Simulation summary

We ran rev-vdW-DF2 on the band of the bend of OH bonded to Hf (mixed with the bend of OH bonded to two Hf; the higher in wavenumber of 2 such; one mode per cell) on a-HfO2 terminated by OH at an areal density of 6.7 nm⁻² (in-plane cell area of 1.2 nm²) (remark: such values missed their lab check in r2SCAN+rVV10; one small patch, and a learned potential made the glass) and found that its harmonic wavenumber is 818 cm-1.
When V_O near the interface of amorphous HfO2 deposited on monolayer MoS2 (1.1 Å into the amorphous HfO2 from interface 1, total charge +2, reaction: H in the O vacancy + H on a nearby anion → the vacancy + H2) is calculated with HISS (remark: one path at one site in one model; may include a change elsewhere in the stack; not checked against measurements), the reverse barrier is 1.27 eV.
When the bcc Mo(001) / 4 atomic planes of rock-salt TiN(001) / bcc Mo(001) junction (bottom-to-top order, ≤2.6% strain, close-packed directions aligned) is calculated with PBEsol (remark: the same calculation in r2SCAN missed its lab check; an idealized interface), the work of adhesion (between the TiN and the upper Mo) is 5.06 J/m².
We ran r2SCAN on interstitially incorporated Co in amorphous Al2O3 (q = +3, ensemble mean over amorphous models, lowest-energy site in each) (remark: this method missed its lab check; a learned potential made the glass; an electronic state is unsure) and found that its distance from Co to its nearest atom is 1.83 Å.
We ran PBEsol on HSE06 geometries on a carbon interstitial defect in zincblende Si0.5Ge0.5 (an ordered alloy, charge -1, spin 1/2, about Cs symmetry, nucleus: C with 2 Si at 1.78 Å and 1 Ge at 1.88 Å, part of the defect, 1.88 Å from the atom with the most spin) and found that its net spin on the atom (in its Voronoi cell) is 0.014 electrons.
When oxygen interstitial defect in amorphous In-Ga-Zn oxide of metal composition In:Ga:Zn = 2:3:1 (at a site where it rests at charge 0 as a peroxide ion, with O bonded to Ga at 1.91 Å, In at 2.13 Å, and O bonded to Zn at 2.05 Å, In at 2.25 Å, In at 2.62 Å, Fermi level at the conduction band minimum, against ½O2) is calculated with DD-PBE0 (remark: a learned potential made the glass; not checked against measurements, and a related check on crystals missed; a single hole may be bound too weakly; one site in one model), the formation energy (charge -1) is -0.05 eV.
We ran r2SCAN on an extra Al atom in amorphous MgAl2O4 (Fermi level at mid-gap) (remark: not checked against measurements; a learned potential made the glass) and found that its most stable charge state is 3 e.
We ran detailed balance with unit sticking on r²SCAN+rVV10//rev-vdW-DF2 on Al[iPrNC(CH3)NiPr](CH3)2 on the (110) face of NiAl exposing both Al and Ni atoms (iPr-amd: N,N'-diisopropylacetamidinate) (remark: the same calculation in rev-vdW-DF2 missed its lab check on binding energies) and found that its log10 of the desorption rate constant in s⁻¹ (200 °C) is 9.7, its log10 of the desorption rate constant in s⁻¹ (300 °C) is 11.2 and its log10 of the desorption rate constant in s⁻¹ (400 °C) is 12.2.
When the gas-phase reaction Mo(OH)4 → Mo(OH)3 + OH is calculated with PBE0-D3(BJ), the Mo-O distance to the leaving ligand in the reactant is 1.933 Å, the total Wiberg-Mayer bond order to the leaving ligand is 0.90, the relaxed force constant of the bond that breaks is 335 N/m, the Bader charge on the leaving ligand in the reactant is -0.58 e and the electronic dissociation energy to unrelaxed fragments is 363 kJ/mol.
When the reaction cyclo[CCCHCHCHCH]* → cyclo[CCCCHCHCH]* + H* on Ir(111) is calculated with optB88-vdW//rev-vdW-DF2 (remark: not checked against measurements), the reaction energy (each species adsorbed separately) is 0.68 eV.
When an O atom (bonded to 3 Ga; 2.80 Å from the defect) at an O vacancy (charge +2; the missing O was bonded to 1 In and 2 Ga; nearest metals Ga at 2.2 Å, In at 2.5 Å, Ga at 2.7 Å, Ga at 3.2 Å and In at 3.7 Å) in amorphous InGaZnO4 (cooled at 3 K/ps) is calculated with LAK on r²SCAN geometries (remark: such values missed their lab check; a learned potential made the glass; includes a lasting rearrangement of the glass), the quadrupole coupling C_Q of ¹⁷O is 3.78 MHz.
We ran PBE0-D3(BJ)/SMD//B3LYP-D4 on the aqueous cleavage of the Si-O bond of Si(OH)3-OH by HO2⁻ (keeping its O-O bond) (3 further explicit waters, etchant at 1 mol/L, associative path) (remark: this method missed its lab check) and found that its Gibbs energy of the reactant complex relative to the separated reactants (25 °C) is -14.5 kJ/mol, its Gibbs energy of the first transition state relative to the separated reactants (Si-O forms, 25 °C) is 30.5 kJ/mol, its Gibbs energy of the intermediate relative to the separated reactants (adduct, 25 °C) is 13.6 kJ/mol, its Gibbs energy of the second transition state relative to the separated reactants (Si-O breaks and H transfer, 25 °C) is 48.3 kJ/mol and its Gibbs energy of the product complex relative to the separated reactants (25 °C) is -1.0 kJ/mol.
When Ti-doped Σ3 (111)[1-10] symmetric tilt grain boundary in bcc W (one solute per 0.70 nm² of boundary area) is calculated with r2SCAN (remark: this method missed its lab check), the segregation energy from a substitutional site in bulk W (negative if bound) (most stable site) is 0.07 eV.
When the second transition state in the aqueous oxidation of the Si-Si bond of SiF2-Si on an edge of a ten-atom cage cut from silicon and capped with H, as on a (100) face (a cluster model of silicon) by HO2⁻ (3 further explicit waters, etchant at 1 mol/L, multistep oxidation; at this point: Si-O forms, Si-Si breaks, O-O breaks and H transfer) is calculated with ωB97M-V/SMD//B3LYP-D4, the Si-Si Wiberg bond order (bond to the leaving group) is 0.60, the intrinsic atomic orbital charge on the central Si is 1.39 e and the intrinsic atomic orbital charge on the leaving Si is -0.04 e.
We ran CCSD(T)//PBE0-D3(BJ) on the gas-phase reaction GeH3(NHMe) → GeH4 + HN=CH2 (remark: not checked against measurements) and found that its reaction enthalpy at 298 K is 96.4 kJ/mol.
When the Bi⁺ + F + 2e⁻ channel of gas-phase BiF electron ionization is calculated with PBE0-D3(BJ)//ωB97X-D3(BJ) (remark: not checked against measurements; an atom's spin-orbit lowering may be too small), the thermochemical threshold energy at 0 K is 11.22 eV.
When polar orthorhombic Hf0.5Zr0.5O2 (space group Pca2_1) with 6.25% of the cations replaced by Ta and 3.12% of the anions replaced by N (zero stress, one Hf15Zr15Ta2O62N2 special quasirandom structure (SQS)) is calculated with PBEsol, the mean static permittivity (at fixed strain) is 24.9, the static permittivity along the long axis a (at fixed strain) is 21.8, the static permittivity along b (at fixed strain) is 27.4 and the static permittivity along the polar axis c (at fixed strain) is 25.5.
We ran HSE06 on a rhenium substitutional on titanium in anatase (TiO2) and found that its zero phonon line (hole capture at charge +2) is 2.36 eV, its relaxation energy (hole capture at charge +2) is 0.99 eV, its mean phonon energy (hole capture at charge +2) is 81 meV, its lower bound on the Huang Rhys factor (hole capture at charge +2) is 12.1, its classical barrier to nonradiative capture (hole capture at charge +2) is 0.48 eV and its emission peak if radiative (hole capture at charge +2) is 1.38 eV.
When an ordered monolayer of the carboxylic acid C13H26O2 (R-COOH → RCOO* + ½ H2, R = dodecyl) on clean molybdenum (110) surface (4.77 molecules per square nanometre, with 1 in the computational cell) is calculated with BEEF-vdW on rev-vdW-DF2 geometries (remark: not checked against measurements; a carboxylate has bent over, and binds through its carbon too), the reaction energy per molecule (from the uncoated surface and the gas, negative if favourable) is -2.42 eV.
We ran r²SCAN on r²SCAN+rVV10 geometries on reacted C2H4 (inserted into a surface Si-O bond) on SiO2 (amorphous, 4.1 surface OH per nm²) (θ = 0.69 nm⁻²) (remark: one small patch, and a learned potential made the glass; the surface is metastable, as it has a lower form; other products may be lower) and found that its shift of the vacuum level by the adsorbate (relative to the adsorbate-free surface) is -0.33 eV.
When a two-atom system of uncharged Fe and Rh in free space (b = 0 trajectory on the lowest electronic state found, as a function of relative translational energy) is calculated with scalar-relativistic PBE0 (remark: not checked against measurements), the distance of closest approach (at 1 eV) is 1.685 Å, the distance of closest approach (at 3 eV) is 1.606 Å, the distance of closest approach (at 10 eV) is 1.443 Å, the distance of closest approach (at 30 eV) is 1.242 Å, the distance of closest approach (at 100 eV) is 1.013 Å and the distance of closest approach (at 300 eV) is 0.803 Å.
We ran r²SCAN-D4//PBE0-D3(BJ) on the gas-phase reaction Fe(thd)3 → Fe(thd)2 + thd (thd: 2,2,6,6-tetramethyl-3,5-heptanedionato) (remark: not checked against measurements; a ground state's spin is unsure) and found that its bond dissociation enthalpy at 298 K is 265.2 kJ/mol.
When Y- and Ta-codoped o-HfO2 (Pca2₁), Y at 12.5% and Ta at 12.5% of the cation sublattice (zero external stress, single Hf24Y4Ta4O64 SQS cell, lowest-lying free (unconstrained) switching path found, 32-f.u. cell) is calculated with HSE06 on r²SCAN+rVV10 geometries (remark: not checked against measurements), the switching barrier is 34.0 meV per formula unit.
When a BN monolayer on a polar CuBiP2Se6 monolayer (BN on the polar layer's Cu-free face, √7×√7 on 1×1 cells twisted by 19°, polar layer strained to fit with its dipole pointing away from the interface) is calculated with r²SCAN+rVV10 (remark: not checked against measurements), the valence band maximum relative to the vacuum above (at 0.50 of the way from Γ to M in the supercell's folded zone) is -5.874 eV, the share of the valence band maximum on layer 1 from the bottom is 99 %, the share of the valence band maximum on layer 2 from the bottom is 1 %, the conduction band minimum relative to the vacuum above (at Γ in the supercell's folded zone) is -4.235 eV, the share of the conduction band minimum on layer 1 from the bottom is 100 % and the share of the conduction band minimum on layer 2 from the bottom is 0.00 %.
When Se on C's site in C in Fd-3m is calculated with r²SCAN with HSE06 band edges (remark: the host's gap may be too narrow), the transition level above valence band (+1/0) is 3.92 eV, the transition level below conduction band (+1/0) is 1.38 eV, the transition level above valence band (0/-1) is 4.99 eV and the transition level below conduction band (0/-1) is 0.31 eV.
When GeCl4 adsorbed on clean Ge(100)-p(2×2) with buckled dimers (A = 1.28 nm² per cell) is calculated with transition-state theory on HSE06-D3(BJ)//r²SCAN+rVV10 (remark: not checked against measurements), the Arrhenius activation energy of molecular desorption (250 °C) is 0.54 eV, the log10 of the rate constant of molecular desorption in s⁻¹ (150 °C) is 9.2, the log10 of the rate constant of molecular desorption in s⁻¹ (250 °C) is 10.5, the log10 of the rate constant of molecular desorption in s⁻¹ (350 °C) is 11.3 and the log10 of the rate constant of molecular desorption in s⁻¹ (450 °C) is 11.9.
When CH3* → CH2* + H* on Co(0001) is calculated with harmonic transition-state theory on rev-vdW-DF2 (remark: this method missed its lab check on barriers), the log10 of the forward rate constant in s⁻¹ (200 °C) is 7.7, the log10 of the forward rate constant in s⁻¹ (300 °C) is 8.7, the log10 of the forward rate constant in s⁻¹ (400 °C) is 9.4 and the log10 of the backward rate constant in s⁻¹ (300 °C, per site at unit coverages) is 8.6.
We ran r²SCAN on r²SCAN+rVV10 geometries on the reaction Si-O + HF → Si-F + H-O of one molecule with one Si-O bond in amorphous fluorinated silicon oxide (SiOF) with 7 at.% fluorine (simulation cell Si36F8O68) (for one representative 1.62 Å Si–O bond, attacked Si coordinated by 4 O, leaving O by 2 Si, Si–O–Si angle 150°) (remark: the same calculation in r2SCAN+rVV10 missed its lab check on reaction energies; the glass is a bond-switching model) and found that its reaction energy (from the free gas and the empty glass, negative if favourable) is -0.01 eV.
When the reaction Ru(cymene)(chd)* + O* → Ru(cyclo[CH2CHCHCHCHCH])(cymene)* + OH* on Ru(10-11) (chd: 1,3-cyclohexadiene, cymene: p-cymene) is calculated with harmonic transition-state theory on RPBE//rev-vdW-DF2, the log10 of the forward rate constant in s⁻¹ (200 °C, per site at unit coverages) is -7.9, the log10 of the forward rate constant in s⁻¹ (300 °C, per site at unit coverages) is -4.3, the log10 of the forward rate constant in s⁻¹ (400 °C, per site at unit coverages) is -1.7 and the log10 of the backward rate constant in s⁻¹ (300 °C, per site at unit coverages) is -18.4.
We ran ωB97M-V/SMD//B3LYP-D4 on aqueous-phase scission of the silicon–germanium bond in SiH2(GeH3)-GeH3 (a molecular model for SiGe) by NH3 (direct mechanism with no adduct intermediate, 3 additional explicit waters, etchant concentration 1 mol/L) (remark: this method missed its lab check; no saddle was found, so a constrained structure stands in for it) and found that its Gibbs energy of the first transition state relative to the separated reactants (Si-N forms and Si-Ge breaks, 25 °C) is 118.3 kJ/mol.
When a two-atom system of uncharged Ti and Bi in free space (b = 0 trajectory on the lowest electronic state found, as a function of relative translational energy) is calculated with scalar-relativistic LDA (remark: not checked against measurements; lacks spin-orbit coupling, which matters here), the distance of closest approach (at 1 eV) is 1.930 Å, the distance of closest approach (at 3 eV) is 1.857 Å, the distance of closest approach (at 10 eV) is 1.688 Å, the distance of closest approach (at 30 eV) is 1.455 Å and the distance of closest approach (at 100 eV) is 1.166 Å.
When an aluminum interstitial defect in Si (charge +2, spin 1/2, about Td symmetry, nucleus: Si with 4 Si at 2.36 to 2.43 Å and 1 Al at 2.77 Å, 2.77 Å from the atom with the most spin, mean of 6 alike) is calculated with PBEsol on HSE06 geometries (remark: another electronic state than HSE06's; not a gapped ground state in this method; the isotropic part lacks core polarization), the isotropic ²⁹Si hyperfine coupling a is 0.20 MHz and the axial ²⁹Si hyperfine coupling b (A∥ = a + 2b) is -0.03 MHz.